Compound & Case & Method & Remark & Result \\
\hline
C-for-Si substitution at the CSL interface of tetragonal WSi2(110) and TiN(111) (N-terminated) & 1 solute per 0.71 nm², 4:9 surface unit cell match, twist angle 0.2°, TiN strain 1.2% and 0.4% & RPBE & not checked against measurements; an idealized interface, with no sites tried inside the TiN & segregation energy from a substitutional site in bulk WSi2 (negative if bound) (most stable site) -2.79 eV \\
B substituting for Si at the coincidence interface of tetragonal WSi2(110) with Si-terminated 3C-SiC(111) & substituting on the most compressed Si site, one solute atom per 0.71 nm², matched at 4:9 surface cells, rotated by 0.2°, SiC strained by -1.7% and -2.5% & DFT (r2SCAN) & not checked against measurements; an idealized interface, with no sites tried inside the SiC & segregation energy from a substitutional site in bulk WSi2 (negative if bound) 0.27 eV \\